DFT results

crystal  symmetry  case  method  electron effective mass [m_e]
MgCdSSe  P3m1, No. 156  +1.2% uniaxial deformation along [11-20]  PBEsol+D3(BJ)  0.16